[DFT (r2SCAN)] CuIn₃P₂Te₂ (P4̄m2): density = 5.39 g/cm3, E_hull (compound itself excluded from the hull) = 12 meV per atom, cohesive energy (E_coh) = 3.16 eV atom⁻¹